First-principles data

Formula & Space group & Case & Functional & Remark & Result \\
\hline
silver (Ag) & - & -0.75% biaxial strain in the (111) plane & r²SCAN & doubtful: the k-mesh, or the interpolation on it, may be too coarse & E(ε) − E(0) 1.006 meV atom⁻¹; average of the two in-plane principal stresses (tension taken as positive) -1.416 GPa \\
stannite Cu$_{2}$HgGeS$_{4}$ & - & -2% uniaxial strain along [100] & r²SCAN & - & E(ε) − E(0) 1.240 meV atom⁻¹; uniaxial stress (+ tensile, − compressive) -0.983 GPa \\
AuSbO$_{2}$ & R$\bar{3}$m & -3% biaxial strain in the (0001) plane & GGA-PBEsol & - & E(ε) − E(0) 9.495 meV atom⁻¹; average of the two in-plane principal stresses (tension taken as positive) -2.780 GPa \\
TiPtSi$_{2}$ & Pmmm & -2% uniaxial strain along [010] & PET-MAD-S 1.6 (machine-learned potential) & doubtful: it relaxed to a cell whose proportions differ from the given one's by over 8% & E(ε) − E(0) 2.208 meV atom⁻¹; uniaxial stress (+ tensile, − compressive) -2.536 GPa \\
BaIrF6 & R-3m & -3% uniaxial strain along [11-20] & r²SCAN & doubtful & E(ε) − E(0) 2.654 meV atom⁻¹ \\
Mg$_{6}$SnSiNF & F$\bar{4}$3m & -2.4% uniaxial strain along [111], other dimensions held & vdW-DF3-opt1 & - & E(ε) − E(0) 3.976 meV atom⁻¹; uniaxial stress (+ tensile, − compressive) -3.254 GPa \\
post-perovskite Fe2O3 & Cmcm & -2.4% biaxial strain in the (001) plane, other dimensions held & rigid-ion Morse (force field) & - & E(ε) − E(0) 20.62 meV atom⁻¹; average of the two in-plane principal stresses (tension taken as positive) -16.23 GPa \\
FeIr$_{4}$In$_{3}$ & P4/mmm & +2.4% biaxial strain in the (001) plane, other dimensions held & MACE-MPA-0 (machine-learned potential) & - & E(ε) − E(0) 20.76 meV atom⁻¹; average of the two in-plane principal stresses (tension taken as positive) 7.949 GPa \\
CaCuO2 & Cmmm & -1.5% biaxial strain in the (010) plane & HISS & - & E(ε) − E(0) 5.244 meV atom⁻¹; average of the two in-plane principal stresses (tension taken as positive) -4.931 GPa \\
Ti2TaNbCo4Al4 & Cm & -3% biaxial strain in the (001) plane & PET-OMat-S (machine-learned potential) & - & E(ε) − E(0) 21.44 meV atom⁻¹; average of the two in-plane principal stresses (tension taken as positive) -8.254 GPa \\
In4N3P & Cm & +1.6% biaxial strain in the (001) plane & N12 & - & E(ε) − E(0) 4.634 meV atom⁻¹; average of the two in-plane principal stresses (tension taken as positive) 2.773 GPa \\
strontium zinc oxide (SrZnO$_{2}$) & R$\bar{3}$m & -2% biaxial strain in the (10-10) plane & MACE-MPA-0 (machine-learned potential) & - & E(ε) − E(0) 6.633 meV atom⁻¹; average of the two in-plane principal stresses (tension taken as positive) -2.732 GPa \\
InSnO$_{3}$ & P$\bar{3}$1m & -2.4% biaxial strain in the (0001) plane, other dimensions held & PET-OMat-S (machine-learned potential) & - & E(ε) − E(0) 13.51 meV atom⁻¹; average of the two in-plane principal stresses (tension taken as positive) -5.359 GPa \\
Cs3MoO3H3 & R3 & +1% uniaxial strain along [1-100] & MACE-MPA-0 (machine-learned potential) & - & E(ε) − E(0) 0.218 meV atom⁻¹; uniaxial stress (+ tensile, − compressive) 0.325 GPa \\
δ-Al$_{3}$Ni$_{2}$ & - & +0.75% shear strain between [1-100] and [0001] & EAM (force field) & - & E(ε) − E(0) 0.055 meV atom⁻¹; tangential stress 0.147 GPa \\
TiSSe & - & two-dimensional structure, +4% uniaxial strain in its plane, at right angles to a shortest lattice vector & SevenNet-l3i5 (machine-learned potential) & - & E(ε) − E(0) 9.434 meV atom⁻¹; uniaxial stress as force per unit width (positive for tension) 2.144 N/m \\
Ag$_{6}$GeSO$_{8}$ & I4$_{1}$/amd & +1% biaxial strain in the (001) plane & r²SCAN & - & E(ε) − E(0) 0.469 meV atom⁻¹; average of the two in-plane principal stresses (tension taken as positive) 0.742 GPa \\
Ta$_{6}$PdPt & Pm$\bar{3}$ & +1.6% uniaxial strain along [111], other dimensions held & EAM (force field) & - & E(ε) − E(0) 3.085 meV atom⁻¹; uniaxial stress (+ tensile, − compressive) 3.408 GPa \\
TiNb$_{3}$Co$_{7}$Cu & R3m & -4.5% uniaxial strain along [11-20] & r²SCAN & doubtful & E(ε) − E(0) 27.05 meV atom⁻¹ \\
rhombohedral erbium oxyfluoride & - & +2% biaxial strain in the (0001) plane & PET-OMat-S (machine-learned potential) & - & E(ε) − E(0) 7.881 meV atom⁻¹; average of the two in-plane principal stresses (tension taken as positive) 4.841 GPa \\
NiCu6Zn & P4/mmm & -1.5% biaxial strain in the (001) plane & SevenNet-0 (machine-learned potential) & - & E(ε) − E(0) 1.942 meV atom⁻¹; average of the two in-plane principal stresses (tension taken as positive) -1.806 GPa \\
Co6SiSb & P4/mmm & -0.75% uniaxial strain along [001] & SevenNet-l3i5 (machine-learned potential) & - & E(ε) − E(0) 0.209 meV atom⁻¹; uniaxial stress (+ tensile, − compressive) -0.738 GPa \\
MgV$_{2}$O$_{2}$F$_{8}$ & C2/m & -2% biaxial strain in the (001) plane & rev-vdW-DF2 & - & E(ε) − E(0) 3.590 meV atom⁻¹; average of the two in-plane principal stresses (tension taken as positive) -1.681 GPa \\
Ca$_{3}$SiO & Pnma & -0.75% uniaxial strain along [100] & r²SCAN & - & E(ε) − E(0) 0.528 meV atom⁻¹; uniaxial stress (+ tensile, − compressive) -0.970 GPa \\
Ti2Cu3 & I4/mmm & +1.5% shear strain between [001] and [100] & PET-OMat-S (machine-learned potential) & - & E(ε) − E(0) 0.727 meV atom⁻¹; tangential stress 1.112 GPa \\
Pb$_{3}$Cd$_{2}$S$_{5}$ & I4/mmm & +0.75% biaxial strain in the (100) plane & PET-OMat-S (machine-learned potential) & - & E(ε) − E(0) 0.827 meV atom⁻¹; average of the two in-plane principal stresses (tension taken as positive) 0.719 GPa \\
beta-MoSi2 & P6222 & +3% uniaxial strain along [0001], other dimensions held & SOGGA11 & - & E(ε) − E(0) 12.44 meV atom⁻¹; uniaxial stress (+ tensile, − compressive) 9.449 GPa \\
TiNbZn$_{4}$ & F$\bar{4}$3m & -3% biaxial strain in the (001) plane & PET-MAD-S 1.6 (machine-learned potential) & - & E(ε) − E(0) 23.84 meV atom⁻¹; average of the two in-plane principal stresses (tension taken as positive) -9.113 GPa \\
In$_{2}$Al$_{5}$As$_{6}$Sb & R3m & +1.5% uniaxial strain along [1-100], other dimensions held & r²SCAN & - & E(ε) − E(0) 2.086 meV atom⁻¹; uniaxial stress (+ tensile, − compressive) 1.768 GPa \\
Ba2SrAl2SnO9 & P-3m1 & +2.25% biaxial strain in the (0001) plane & GGA-PBEsol & - & E(ε) − E(0) 10.54 meV atom⁻¹; average of the two in-plane principal stresses (tension taken as positive) 6.335 GPa \\
Ru2AgCu4 & R3m & +1.5% biaxial strain in the (0001) plane & PET-OMAD-S (machine-learned potential) & - & E(ε) − E(0) 6.681 meV atom⁻¹; average of the two in-plane principal stresses (tension taken as positive) 5.323 GPa \\
PbSn2Mg2Te5 & I4mm & +2% uniaxial strain along [110] & r²SCAN & - & E(ε) − E(0) 3.673 meV atom⁻¹; uniaxial stress (+ tensile, − compressive) 1.850 GPa \\